ScSe2(001) slab in C2/m, monoclinic, 10.4 Å film by HSE → calculated energy gap 1.79 eV
copper germanium sulfide (Cu2GeS3) in Imm2, orthorhombic, Bi atom occupying a Ge lattice site (Bi_{Ge}), 1 in 5 by HSE → substitution energy E_sub 1.13 eV
TiV2Si6 in C222, (001) surface, 12.8 Å film by LDA (remark: doubtful: it includes the strain energy of another functional's geometry) → specific surface energy 2.53 J/m²
Co2La2Mg in Immm, orthorhombic by HSE (remark: doubtful: it includes the strain energy of another functional's geometry) → ΔHf 0.25 eV per atom
VPd in P4/nmm by optB86b-vdW → DOS within ~0.2 eV of EF 1.039 states/eV per atom
fluorite-type CoSi2 in Fm-3m, Mg substituting for Si, 1 in 16 by HSE → substitution energy E_sub 1.64 eV
KPtRbTe2 in Imm2, orthorhombic by PET-OMat-S (machine-learned potential) → bulk modulus 22 GPa
Al5As7In3P in Pm, monoclinic, neutral As antisite on the In site (As_{In}) (site 2 of 3), 32-atom cell, from the pure elements by GGA-PBEsol → formation energy E_f 1.57 eV
FeGeRh2 in I4/mmm, tetragonal by MACE-MPA-0 (machine-learned potential) → bulk modulus 205 GPa
Si2GeSn in R-3m, Sb substituting for Si (next to 3 Ge and 1 Sn), 1 in 16 by r²SCAN → substitution energy E_sub 0.52 eV
C4CoNb3 in Pm-3m, cubic by HSE (remark: doubtful: the cell and its end members may not have kept one structure) → formation energy referenced to the Fm-3m phases of NbC and CoC 1.720 meV per atom
RuRhPt2Al4 in P4mm, neutral Al vacancy (next to 8 Pt), 32-atom cell by TM → DOS within ~0.4 eV of EF 0.296 states/eV per atom
Bi2S2Sb4Te7 in P3m1, trigonal, neutral Sb antisite on the S site (Sb_{S}) (6-fold site), 45-atom cell, from the pure elements by HSE06+D3(BJ) (remark: doubtful: it includes the strain energy of another functional's geometry) → formation energy E_f 1.82 eV
AsCuO4 in I-4, tetragonal, neutral Cu antisite on the As site (Cu_{As}), 24-atom cell by DD-r²SCANH → calculated max. energy gap near EF 2.071 eV, calculated HOMO-LUMO gap 2.071 eV, total spin moment ms of the cell 4 Bohr magnetons, highest spin moment of any atom 0.835 Bohr magnetons
silver aluminum sulfide (AgAlS2) in Pna21, orthorhombic, (100) face, 13.2 Å film by LDA (remark: doubtful: it includes the strain energy of another functional's geometry) → specific surface energy 0.59 J/m²
Cl3CrRb(100) slab in C2/c, monoclinic, 12.0 Å film by HSE (remark: not the ground state) → calculated energy gap 3.29 eV
Hf3NiRu2 in P4/mmm, tetragonal by r²SCAN → ΔHf -0.68 eV per atom
AlLa2Si in P21/m, monoclinic by PET-MAD-S 1.6 (machine-learned potential) → Hill shear modulus 13.36 GPa, polycrystalline Young's modulus (Hill) 36.80 GPa, ν (Hill average) 0.377, polycrystalline longitudinal sound velocity 3.674 km/s, transverse sound velocity vt of the polycrystalline aggregate 1.630 km/s, elastic-constant Debye temperature TD 181.5 K
GaLa3Zn2 in Cmmm, orthorhombic by r²SCAN → DOS within ~0.2 eV of EF 1.054 states/eV per atom
NbRh5Si in P4/mmm, tetragonal, neutral interstitial N (N_{i}), 28-atom cell, from the pure elements by r²SCAN+D3(BJ)+SOC → formation energy E_f 0.36 eV
Nb6PdV in I4/mmm, tetragonal, Ta atom occupying a vanadium lattice site (Ta_{V}), 1 in 4 by r²SCAN → unit cell dimension a 4.615 Å, unit cell dimension c 12.94 Å, ⟨d⟩ from the doped site to its 14 NNs 3.010 Å, change in average atomic volume 0.799 %
Au4GaSc2Zn(11-20) slab in R-3m, rhombohedral, 9.2 Å film by HSE → work function φ 4.19 eV
BaCaMg in C2/m, monoclinic, La atom occupying a Ca lattice site (La_{Ca}), 1 in 12 by r²SCAN → unit cell dimension a 12.23 Å, b lattice parameter 7.111 Å, unit cell dimension c 7.458 Å, ⟨d⟩ from the doped site to its 12 NNs 3.864 Å, change in average atomic volume -0.323 %
Ni6Zn2Ge in P-62m, neutral O interstitial, 27-atom cell, from the pure elements by r²SCAN+rVV10 (remark: doubtful: it includes the strain energy of another functional's geometry) → formation energy E_f 0.09 eV